Simulation summary

## clean (100) surface of MgO, surface Mg atom (bonded to 5 O; 2.2 Å below the adsorbate-free surface's top heavy atom) beside intact adsorbed SiCl4, at a coverage of 0.71/nm²
PBEsol ΔSCF on r²SCAN+rVV10 geometries results
remark: its lab check passed, but had no case like this; its calibration, in a metal, may not carry over; a bond of the surface opens
Mg 2p3/2 BE (vs. E_vac of the adsorbate-free surface, one-point calibration to experiment): 53.48 eV